First-principles data

TaNbPo6 [Amm2] by r²SCAN+rVV10 => E_form -0.14 eV atom⁻¹